First-principles data

[r²SCAN+rVV10] AcSbS3 (space group P2_1/m, #11): avg. Bader vol. (Ac) = 24.6 Å3, avg. Bader vol. (Sb) = 21.8 Å3, avg. Bader vol. (S) = 27.6 Å3